{"compound": "As1 Ba1 Hf1 O8 P1", "space_group": "Cm", "method": "CAM-B3LYP", "remark": "doubtful: it includes the strain energy of another functional's geometry", "alloy formation enthalpy from the C2/m parent compounds BaHfP2O8 and BaHfAs2O8 [meV per atom]": 5.116}